Calculated properties

Task: estimate the HSE06 on r2SCAN+rVV10 geometries result for wurtzite AlN with La on 16.7% of the cation sites ((0001) film at +3% biaxial strain, one quasi-random Al40La8N48 cell, lowest unconstrained path found for polarization reversal in 48 formula units) (remark: not checked against measurements).
Answer: ΔEsw (switching barrier) 33.1 meV per formula unit

Q: What does r2SCAN+rVV10 give for ZnO (wurtzite), Mg content 33.3% of cation sites (zero stress, single Zn32Mg16O48 SQS, lowest-energy unconstrained switching path found, 48 f.u. reversed) (remark: not checked against measurements; its saddle is one of uniform reversal)?
A: The ΔEsw (switching barrier) is 51.1 meV per formula unit.